First-principles data

[DFT (r2SCAN)] Zr₈AgAuIn₂ [C2/m]: theoretical band gap = 0.00 eV